Calculated properties

Formula  Symmetry  Case  Functional  Remark  Result
zircon-type hafnium orthosilicate  -  vanadium at the Hf position, net spin 0 μB at charge +1 and 1 μB at charge 0  HISS  this method missed its lab check  transition level above valence band (+1/0) 1.06 eV; transition level below conduction band (+1/0) 7.15 eV
orthorhombic silicon carbodiimide nitride (Si2CN4)  Aea2  point defect Pt_C  G0W0@r²SCAN + r²SCAN relaxation energies  spin-orbit coupling matters here, and is left out; less sure for a partly filled d or f shell; an unsure finite-size correction; the carriers may be the host's own; a charge may not be stable; the host's gap may be too narrow; not converged with the cell's size; not checked against measurements  transition level above valence band (-3/-4) 6.08 eV
baddeleyite-type hafnium dioxide  -  point defect Re_Hf  HSE06  spin-orbit coupling matters here, and is left out; less sure for a partly filled d or f shell; the host's gap may be too narrow  transition level above valence band (-1/-4) 5.02 eV; transition level below conduction band (-1/-4) 0.70 eV
bixbyite In2O3  Ia-3  F on O's site next to Zn on In's site, in its lowest form at each charge  HSE06  not checked against measurements  transition level above valence band (+1/0) 0.51 eV; pressure coefficient of the transition level's height above the valence band (+1/0) 1 meV/GPa; pressure coefficient of the transition level's depth below the conduction band (+1/0) 36 meV/GPa
tetragonal BaTiO3  P4mm  Pd on Ti's site  DD-RSH-CAM  the perfect host is probably unstable at 0 K; less sure for a partly filled d or f shell  transition level above valence band (0/-2) 1.74 eV; transition level below conduction band (0/-2) 2.58 eV
Dy2O3  Ia-3  Ru on Dy's site, on the 8a site with 6 O neighbours at a mean 2.28 Å  r²SCAN with HSE06 band edges  less sure for a partly filled d or f shell; the host's gap may be too narrow  transition level above valence band (-1/-3) 5.14 eV; transition level below conduction band (-1/-3) 0.31 eV
MgO  Fm-3m  Sc on Mg's site next to a vacancy of O, in its lowest form at each charge  r2SCAN  not checked against measurements  transition level above valence band (+1/0) 4.92 eV; pressure coefficient of the transition level's height above the valence band (+1/0) 8 meV/GPa; pressure coefficient of the transition level's depth below the conduction band (+1/0) 53 meV/GPa
4H-carborundum  -  Sc_Si-C_Si pair, in its lowest form at each charge  HSE06  its two charges lie on unlike sites or axes; not checked against measurements  transition level above valence band (0/-1) 1.14 eV; pressure coefficient of the transition level's height above the valence band (0/-1) -29 meV/GPa; pressure coefficient of the transition level's depth below the conduction band (0/-1) 32 meV/GPa
2H-molybdenum(IV) selenide  -  point defect Pd_Mo  DD-RSH-CAM  less sure for a partly filled d or f shell; a charge may not be stable  transition level above valence band (-1/-2) 1.21 eV; transition level below conduction band (-1/-2) 0.17 eV
cubic diamond (carbon)  -  N_C-Al_C pair, in its lowest form at each charge  HSE06  -  transition level above valence band (0/-1) 4.78 eV; pressure coefficient of the transition level's height above the valence band (0/-1) 13 meV/GPa; pressure coefficient of the transition level's depth below the conduction band (0/-1) -8 meV/GPa
Aurivillius-phase SBT  Cmc2_1  point defect Au_Bi  HSE06  spin-orbit coupling matters here, and is left out; less sure for a partly filled d or f shell; the host's gap is unsure  transition level above valence band (0/-2) 2.49 eV; transition level below conduction band (0/-2) 1.27 eV
indium(III) phosphide (InP)  -  point defect Pt_In, net spin 2 μB at charge +1 and 3 μB at charge 0  DD-r²SCAN  the spin is unsure  transition level above valence band (+1/0) 0.33 eV; transition level below conduction band (+1/0) 1.14 eV